{"formula": "CoN", "sg": "Fm-3m, #225", "xc": "MS-PBEl", "magnetic moment [μB/atom]": 0.00}
{"formula": "FeIr7", "sg": "Fm-3m, #225", "xc": "WC", "remark": "not the ground state", "magnetic moment [μB/atom]": 0.41}